Simulation summary

Calculations on AgMo (#166) with HSE yield a theoretical band gap of 0.00 eV.